Sc3PdGa2 in #123 | MS0 | density of states within about 0.2 eV of the Fermi level: 0.396 states/eV per atom
Ti3MoNi2(110) slab in #123, 8.7 Å film | DFT-r2SCAN | density of states within about 0.2 eV of the Fermi level: 1.147 states/eV per atom
TaPtSe5 in #63, 2D sheet, 1 layer | N12-SX (remark: doubtful) | density of states within about 0.2 eV of the Fermi level: 0.131 states/eV per atom
RuRh5Al6(001) slab in #71, 18.9 Å film | DFT-HSE06 | density of states within about 0.2 eV of the Fermi level: 0.206 states/eV per atom
BaAg5Zn2(010) slab in #71, 7.6 Å film | DFT-r2SCAN (remark: doubtful) | density of states within about 0.2 eV of the Fermi level: 0.487 states/eV per atom
ZrAu(101) slab in #129, 12.2 Å film | r2SCAN+SOC | density of states within about 0.2 eV of the Fermi level: 0.696 states/eV per atom
BaIr2BAs in #107 | DFT-PBEsol | density of states within about 0.2 eV of the Fermi level: 0.276 states/eV per atom | shear modulus (Hill average): 62.56 GPa | Young's modulus (Hill average): 155.9 GPa | elastic constant C11: 243.2 GPa | elastic constant C12: 99.99 GPa | elastic constant C13: 51.78 GPa
RuPt in #166 | DFT-PBEsol | density of states within about 0.2 eV of the Fermi level: 0.959 states/eV per atom | mean Fermi velocity: 5.294 10⁵ m/s
ScHfAg(010) slab in #62, 9.5 Å film | r2SCAN+D3(BJ)-ATM | density of states within about 0.2 eV of the Fermi level: 1.004 states/eV per atom
TaPd5Zn4(110) slab in #123, 4.0 Å film | DFT-PBEsol | density of states within about 0.2 eV of the Fermi level: 0.583 states/eV per atom
LaSc2Al2 in P4/mbm, (100) surface, 8.5 Å film | r2SCAN+D3(BJ)-ATM+SOC | density of states within about 0.2 eV of the Fermi level: 1.142 states/eV per atom
RuPt2Au in #166 | SOGGA | density of states within about 0.2 eV of the Fermi level: 1.058 states/eV per atom | mean Fermi velocity: 4.149 10⁵ m/s